Computed values

compound; symmetry; method; electronic DOS in a window of about ±0.2 eV centered on the Fermi energy [states/eV per atom]; average vF [10⁵ m/s]
CuSnO₂; P4mm; PBE+D3; 0.412; 3.349